Simulation summary

Ge$_{2}$SnSi$_{2}$C$_{3}$ (P1, triclinic)
functional: PBEsol+D3(BJ)
remark: doubtful: it includes the strain energy of another functional's geometry
mixing energy relative to Ge$_{2}$Si$_{3}$C$_{3}$ and Ge$_{2}$Sn$_{3}$C$_{3}$ in the Pm structure: 35.17 meV per atom